DFT results

tin telluride Sn<sub>5</sub>Te<sub>6</sub> [#166]
functional: DFT (r2SCAN)
net moment: 0.00 μB per atom

Rb-Au-In compound Rb<sub>8</sub>AuIn<sub>11</sub> [#167]
functional: r2SCANh
net moment: 0.00 μB per atom

BeAlAsSe [#31]
functional: r2SCAN+rVV10
net moment: 0.00 μB per atom

Na-Mg-Bi compound NaMg<sub>2</sub>Bi<sub>2</sub> [#164]
functional: r2SCAN+rVV10
net moment: 0.00 μB per atom

KAgTa<sub>2</sub>Si<sub>4</sub>O<sub>14</sub> [#7]
functional: HSEsol
net moment: 0.00 μB per atom

Mg<sub>2</sub>NbS<sub>2</sub>F<sub>3</sub> [#187]
functional: DFT (r2SCAN)
net moment: 0.00 μB per atom

SrCa<sub>2</sub>Pt<sub>2</sub>Zn<sub>2</sub>P<sub>4</sub> [#164]
functional: DFT (r2SCAN)
net moment: 0.00 μB per atom

V-Ru-Rh-Ir compound VRuRh<sub>3</sub>Ir [#38]
functional: DFT (r2SCAN)
net moment: 0.00 μB per atom

lutetium zinc hafnium fluoride LuZn<sub>3</sub>Hf<sub>3</sub>F<sub>21</sub> [#15]
functional: DFT (r2SCAN)
net moment: 0.00 μB per atom

CdI2-type cobalt dioxide
functional: DFT (r2SCAN)
remark: the magnetic order is undecided
net moment: 0.00 μB per atom

tr3-calcium disilicide
functional: optB86b-vdW
net moment: 0.00 μB per atom

Mn-Ir compound Mn<sub>3</sub>Ir [#194]
functional: DFT (r2SCAN)
net moment: 1.00 μB per atom

K<sub>3</sub>CuO<sub>2</sub>F<sub>2</sub> [#71]
functional: r2SCAN+rVV10
net moment: 0.00 μB per atom

skutterudite LaFe<sub>3</sub>CoSb<sub>12</sub> [#148]
functional: DFT (r2SCAN)
net moment: 0.00 μB per atom

Sc<sub>4</sub>Hf<sub>2</sub>Si<sub>6</sub>O<sub>19</sub>N<sub>2</sub> [#12]
functional: DFT (r2SCAN)
net moment: 0.00 μB per atom

PF<sub>3</sub>·2HF [#1]
functional: r2SCAN+rVV10
net moment: 0.00 μB per atom

KBa<sub>2</sub>SnSbH<sub>2</sub>(CN<sub>2</sub>) [#156]
functional: r2SCAN+rVV10
net moment: 0.00 μB per atom

Sc<sub>3</sub>Pd<sub>2</sub>AuSiSb<sub>2</sub> [#44]
functional: DFT-PBEsol
net moment: 0.00 μB per atom

YAg<sub>3</sub>OBr<sub>4</sub> [#129]
functional: DFT (r2SCAN)
net moment: 0.00 μB per atom

Ag2InAlTe4 [I-4]
functional: revTPSS
net moment: 0.00 μB per atom

potassium yttrium tin sulfide KYSnS<sub>4</sub> [#4]
functional: HSEsol
net moment: 0.00 μB per atom

nitrogen trifluoride [#160]
functional: rev-vdW-DF2
net moment: 0.00 μB per atom

Ti2Ta2O9 [C2/m]
functional: hybrid DFT (HSE06)
net moment: 0.00 μB per atom

NaBaAsS<sub>3</sub> [#147]
functional: r2SCAN+D3
net moment: 0.00 μB per atom

Mn-Ni-Zn compound MnNiZn [#63]
functional: DFT (r2SCAN)
net moment: 0.00 μB per atom

ThPo<sub>5</sub> [#63]
functional: r2SCAN+D4
net moment: 0.00 μB per atom

Y<sub>4</sub>NiRh<sub>3</sub>BiTe<sub>3</sub> [#160]
functional: r2SCAN+rVV10
net moment: 0.00 μB per atom

As<sub>2</sub>TeO<sub>8</sub> [#14]
functional: hybrid DFT (HSE06)
net moment: 0.00 μB per atom

vanadium tungsten oxide VW<sub>6</sub>O<sub>12</sub> [#146]
functional: DFT (r2SCAN)
net moment: 0.16 μB per atom

TlCu3O2 [P-3m1]
functional: r2SCAN+U
net moment: 0.00 μB per atom

Cd<sub>2</sub>ZnAlSi<sub>2</sub>As<sub>5</sub>Se [#1]
functional: HSEsol
net moment: 0.00 μB per atom

copper vanadium telluride [#215]
functional: hybrid DFT (HSE06)
net moment: 0.00 μB per atom